Computed values

- Mn substituting for Si at the Σ11 (113)[1-10] symmetric tilt grain boundary in fluorite NiSi2, one solute atom per 0.72 nm²: r²SCAN (remark: not checked against measurements) E_seg at the most stable segregation site, relative to a substitutional site in bulk NiSi2 (negative if bound) -0.43 eV